Crystal & Space group & Case & Functional & Surface energy [J/m²] \\
\hline
In8As7NS32 & P-4 & (100)-oriented surface & r2SCAN+rVV10 & 0.40 \\
ThSiS4 & P21/c & (010)-oriented surface & GGA-PBEsol & 0.39 \\
La4Pd3Cu & Pmm2 & (110)-oriented surface & r²SCAN & 0.88 \\
Y2AgGa & Fm-3m & (331)-oriented surface & r²SCAN & 1.20 \\